compound; symmetry; functional; remark; mixing enthalpy with respect to I4/mmm MgLa2N2 and I4/mmm ZnLa2N2 [meV atom⁻¹]
MgZnLa4N4; Cmmm, #65; PET-OMAD-S (machine-learned potential); doubtful: the cell and its end members may not have kept one structure; 13.24